First-principles data

With PBEsol on HSE06 geometries, we obtain for an Os substitutional on Ti in rutile (titania) (charge +3, spin 1/2, about D2h symmetry, nucleus: Os with 6 O at 1.84 to 1.88 Å, part of the defect and with the most spin) (remark: transition-metal guests' couplings missed their lab check; much of the isotropic part may be the PAW potential's error; the PAW potential made test molecules' isotropic parts too large; the orbital term is left out, and may be large; the isotropic part lacks core polarization) an A_iso(¹⁸⁹Os) of -199 MHz.

Calculations on Os on Ga's site in InGaZnO4 (P2/m) (Ga and Zn ordered in rows, charge 0, spin 3/2, about Cs symmetry, nucleus: Os with 5 O at 1.95 to 2.22 Å, part of the defect and with the most spin) with HSE06 hybrid DFT (remark: transition-metal guests' couplings missed their lab check; much of the isotropic part may be the PAW potential's error; the PAW potential made test molecules' isotropic parts too large; the orbital term is left out, and may be large; the isotropic part lacks core polarization; in a test radical the isotropic part was over 25% off the all-electron value) yield an A_iso(¹⁸⁹Os) of -3.78 MHz.

Calculations on Os on Sn's site in rutile SnO2 (P42/mnm) (charge +3, spin 1/2, about D2h symmetry, nucleus: Os with 6 O at 1.85 to 1.89 Å, part of the defect and with the most spin) with DD-PBE0 on HSE06 geometries (remark: transition-metal guests' couplings missed their lab check; much of the isotropic part may be the PAW potential's error; the PAW potential made test molecules' isotropic parts too large; the orbital term is left out, and may be large; the isotropic part lacks core polarization) yield an A_iso(¹⁸⁹Os) of -261 MHz.

Calculations on an Os substitutional on Hf in monoclinic hafnia (charge +3, spin 1/2, about C1 symmetry, nucleus: Os with 7 O at 1.83 to 2.16 Å, part of the defect and with the most spin) with DD-PBE0 on HSE06 geometries (remark: transition-metal guests' couplings missed their lab check; much of the isotropic part may be the PAW potential's error; the PAW potential made test molecules' isotropic parts too large; the orbital term is left out, and may be large; the isotropic part lacks core polarization) yield an A_iso(¹⁸⁹Os) of -312 MHz.